Simulation summary

Within r2SCAN+rVV10 with HSE06 band edges, a RbHoS2(10-14) [R-3m]/CuInSe2(110) [I-42d] stack (remark: 4f levels left out) is found to have a valence offset (film less substrate) of -1.10 eV and a conduction offset (film less substrate) of 1.31 eV.